Computed values

Formula	Symmetry	System	Functional	Remark	Result	experiment
ZnSiAs2	I-42d, No. 122	temperature: 300	Boltzmann equation in PET-MAD, on a structure that the potential relaxed and DFT didn't	-	wave-like tunneling fraction of κL at room temperature from the Boltzmann transport equation with a machine learning potential 0.71 %; fractional four-phonon scattering rate Γ4/Γ_tot of heat-carrying phonons at room temperature from the Boltzmann transport equation (BTE) using an ML interatomic potential 9.8 %; Λ50 at room temperature (phonon BTE, MLIP) 257.2 nm; BTE-calculated a-axis lattice thermal conductivity κL at room temperature using a machine learning potential (MLP) 25.31 W/m·K; MLIP-BTE κl ∥ b at room temperature 25.31 W/m·K; c-axis lattice thermal conductivity at room temperature from the Boltzmann transport equation with a machine-learned potential 23.15 W/m·K	thermal conductivity 14 W/(m K) (298 K)
Sc4In2O	I4/mmm, No. 139	-	Boltzmann equation in r2SCAN	without scattering by electrons; metallic, and in good metals electrons carry most of the heat; the lattice part leaves out scattering by electrons, so may be too high	ratio of largest to smallest principal lattice thermal conductivity at room temperature from the phonon Boltzmann equation at the r²SCAN level 4.28; lowest directional κL at room temperature (r2SCAN) 1.97 W/m·K; isotropic average of the lattice thermal conductivity tensor at room temperature (Boltzmann transport, r2SCAN meta-GGA) 6.28 W/m·K	-
Zr2Se3S3	Pm, No. 6	-	r2SCAN+rVV10	-	calculated smallest direct band-gap energy Eg,dir 0.94 eV	-
Y4Zn3Ga	Pmm2, No. 25	-	r2SCAN meta-GGA	-	volume 23.5 Å^3/atom	-
ZrGeTe3	Pnma, No. 62	-	r2SCAN+D4	-	net magnetic moment μ 0.00 Bohr magnetons per atom	-
Li3FeV4O12	C2, No. 5	-	r2SCAN+U	-	minimum optical vibrational frequency 23 cm⁻¹	-
InSb2Te	P4/mmm, No. 123	-	r2SCAN+rVV10	-	shear elastic modulus 23 GPa; elastic modulus 60 GPa	-
skutterudite Ge3Ir2Se3	-	(10-11) slab	r2SCAN+rVV10	-	electron work function 4.81 eV	-
HfBeBi	P4/nmm, No. 129	(101) slab	r2SCAN+rVV10	perhaps lowered by a distortion	surface energy σ 0.35 J/m^2	-
Pd3Te2	Cmcm	(130) surface	r2SCAN+rVV10	-	electron work function 4.80 eV	-
AgMg2AlTe4	I-42m, No. 121	-	HSE06 hybrid DFT	-	κL along a at room temperature (HSE06, BTE) 2.96 W/m·K; phononic thermal conductivity κph parallel to the crystallographic b axis at room temperature from the BTE at the HSE06 level 2.96 W/m·K; κL,c (300 K, BTE, HSE06) 3.13 W/m·K; κ-weighted median phonon MFP (HSE06, BTE, 300 K) 105.8 nm; isotropic average of κl at room temperature in the absence of isotopic disorder (HSE06 Boltzmann transport calculation) 3.05 W/m·K; HSE06-BTE ratio of four-phonon to total scattering for heat-conducting modes at room temperature 21.9 %	-
Ga4As3N	P-43m	-	r2SCAN meta-GGA	-	shear elastic modulus 52 GPa; elastic modulus 130 GPa	-